| Compound | Space group | Theory | Result |
|---|---|---|---|
| hexagonal Cu$_4$LaPd | P-6m2 | r2SCAN meta-GGA | interband ε$_2$ at 3 eV 11; interband ε$_2$ at 5 eV 6.6 |
| monoclinic C$_2$H$_3$Cd$_2$N$_3$O$_5$S | C2/c | r²SCAN+SOC | spin splitting ΔE$_{VB}$ 0.00 meV; valence-band spin-splitting coefficient α 0.00 eV Å; CB spin splitting 0.00 meV; CB spin-splitting coefficient α 0.00 eV Å |
| trigonal As$_2$Cs$_2$PbS$_6$ | P-3m1 | r²SCAN+rVV10 | avg. Bader charge (Cs) 0.82 e; avg. Bader charge (Pb) 1.30 e; avg. Bader charge (As) 0.82 e; avg. Bader charge (S) -0.76 e |
| monoclinic Ba$_2$O$_6$PdTe | C2/m | HSE06 hybrid DFT | calculated E$_g$ 2.4 eV |
| tetragonal Au$_{12}$Cu$_3$Zn | P4/mmm | r2SCAN meta-GGA | Cu–Au nearest-neighbor distance 2.82 Å; nearest-neighbour Au–Au distance 2.83 Å; Au–Zn nearest-neighbor distance 2.85 Å |
| NiAs-type IrSn | P63/mmc | r2SCAN meta-GGA | avg. Bader charge (Ir) -0.92 e; avg. Bader charge (Sn) 0.92 e |
| monoclinic Ca$_2$IrO$_6$Pt | C2/m | r2SCAN meta-GGA | average spin moment per Ir atom including induced moments 1 Bohr magnetons |
| orthorhombic CdCsTbTe$_3$ | Cmcm | r²SCAN+rVV10 | a-axis hole effective mass 0.21 m₀; hole effective mass along the c axis 1.1 m₀; hole effective mass along the b axis 2.2 m₀ |
| monoclinic Ge$_3$Y$_3$Zn | C2/m | r2SCAN meta-GGA | free-carrier plasma frequency 2.31 eV; rms band velocity at the Fermi level 3.17 ×10⁵ m/s; product of electrical resistivity ρ and carrier mean free path λ 32.5 ×10⁻¹⁶ Ω m²; minimum plasma energy ħω_p 1.64 eV; largest intraband plasma frequency 2.94 eV; ρλ product along the best axis 20.8 ×10⁻¹⁶ Ω m² |
| ScHf2ZnN | P4/mmm | r2SCAN meta-GGA | reflectivity at 450 nm 55 %; reflectivity at 550 nm 47 %; reflectivity at 633 nm 47 %; reflectivity at 650 nm 48 % |
| trigonal Bi$_2$Cl$_9$Tl$_3$ | P321 | r²SCAN+rVV10 | density of states effective mass for electrons 2.6 m₀; 300 K effective density of conduction-band states N$_C$ 1.1e+20 per cm³; ΔE to next CB 0.00 eV; m$_h$* 1.3 m₀; density-of-states mass m$_d$* for holes 2.1 m₀; effective DOS N$_v$ (T = 300 K) 7.6e+19 per cm³ |
| rhombohedral Al$_4$IrNiRu$_2$ | R-3m | r2SCAN meta-GGA | number of electrons in occupied 3p states per Al atom 2.1; normalized first moment of the occupied Al 3p projected density of states about E$_F$ -4.44 eV |